Simulation summary

Within DFT (r2SCAN), Gd2Os (I4/mmm, #139) is found to have a site magnetic moment (max.) of 7.11 μB, a magnetization of 0.00 T, a magnitude of the spin polarization at the Fermi level of 0.00 % and an energy gain of the FM state over the most stable alternative spin configuration of -16 meV per magnetic atom. Ca47FeSn16O16 (Cm, #8) was studied in DFT (r2SCAN) (remark: the magnetic order is undecided), where its site magnetic moment (max.) equals 3.07 μB, its magnetization equals 0.00 T, its magnitude of the spin polarization at the Fermi level equals 0.00 % and its energy gain of the FM state over the most stable alternative spin configuration equals -2 meV per magnetic atom.